Calculated properties

Within GGA-PBEsol, the (11-20) surface of ZnSnSb2 in R3m (6.7 Å film) is found to have a mean density of states in a window of roughly ±0.2 eV centred on EF of 0.484 states/eV per atom.
The (10-10) facet of NiAs-type titanium monosulfide (13.8 Å film) was studied in GGA-PBE, where its mean density of states in a window of roughly ±0.2 eV centred on EF equals 0.866 states/eV per atom.